Task: estimate the DFT-PBEsol result for CuAu-type HgZr.
Answer: enthalpy of formation -0.31 eV/atom

Q: What does DFT-r2SCAN give for the molybdenum nitride MoN (P-6m2)?
A: The enthalpy of formation is -0.48 eV/atom.
In experiments on MoN (phase not stated), the formation enthalpy is -17 kcal/mol.

Task: estimate the r2SCAN+rVV10 result for the indium tin antimonide InSnSb9 (R3m).
Answer: enthalpy of formation 0.00 eV/atom

Task: estimate the DFT-r2SCAN result for the scandium zinc carbide Sc3ZnC (Pm-3m).
Answer: enthalpy of formation -0.52 eV/atom

Task: estimate the DFT-r2SCAN result for Al4Si3O12 (I-42d).
Answer: enthalpy of formation -3.16 eV/atom

Task: estimate the DFT-r2SCAN result for the silver cadmium aluminum telluride AgCd2AlTe4 (I-4).
Answer: enthalpy of formation -0.50 eV/atom

Q: What does DFT-r2SCAN give for the vanadium ruthenium copper germanide V3Ru5CuGe (Cm)?
A: The enthalpy of formation is -0.32 eV/atom.

Q: What does r2SCAN+rVV10 give for As2Sb4Te3 (P-3m1)?
A: The enthalpy of formation is -0.04 eV/atom.

Task: estimate the r2SCAN+D4 result for Bi2Ir2Te3 (R-3m).
Answer: enthalpy of formation 0.01 eV/atom

Q: What does r2SCAN+rVV10 give for K8Ag4InAl3As8 (Pccm)?
A: The enthalpy of formation is -0.55 eV/atom.

Q: What does r2SCAN+U give for AsBiCu2O6 (Pnma)?
A: The enthalpy of formation is -1.22 eV/atom.

Q: What does DFT-r2SCAN give for the lanthanum yttrium gallium oxide La5Y2Ga7O21 (R3)?
A: The enthalpy of formation is -2.95 eV/atom.

Q: What does DFT-r2SCAN give for Ti2WOs intermetallic (Fm-3m)?
A: The enthalpy of formation is -0.32 eV/atom.

Task: estimate the r2SCAN+rVV10 result for the magnesium gallium telluride MgGa2Te4 (P-42m).
Answer: enthalpy of formation -0.55 eV/atom

Task: estimate the DFT-r2SCAN result for the scandium tantalum boride Sc5Ta2B13 (Cmcm).
Answer: enthalpy of formation -0.89 eV/atom

Task: estimate the DFT-r2SCAN result for the titanium tungsten oxide TiW18O38 (P3).
Answer: enthalpy of formation -2.15 eV/atom

Task: estimate the DFT-r2SCAN result for the molybdenum technetium silicide Mo3Tc2Si3 (P6_3/mcm).
Answer: enthalpy of formation -0.35 eV/atom

Q: What does DFT-r2SCAN give for Ra2Sr2HgSi (P21/m)?
A: The enthalpy of formation is -0.34 eV/atom.

Task: estimate the DFT-r2SCAN result for Mn2NTe (P4/nmm).
Answer: enthalpy of formation -0.51 eV/atom

Task: estimate the DFT-r2SCAN result for the magnesium hafnium boride MgHf3B8 (P6/mmm).
Answer: enthalpy of formation -0.84 eV/atom

Q: What does DFT-r2SCAN give for CaDy2N6Ta2W (C222_1)?
A: The enthalpy of formation is -1.47 eV/atom.

Q: What does DFT-HSE06 give for PbAl2O5 (Cmcm)?
A: The enthalpy of formation is -2.14 eV/atom.

Q: What does DFT-r2SCAN give for HfTi3N (Pmn21)?
A: The enthalpy of formation is -0.84 eV/atom.

Task: estimate the DFT-r2SCAN result for Sc3HfN4 (I4/mmm).
Answer: enthalpy of formation -2.18 eV/atom